Within r²SCAN, the (01-11) surface of Ca3Rh5In (P-3m1) is found to have an E_vac − EF of 3.43 eV.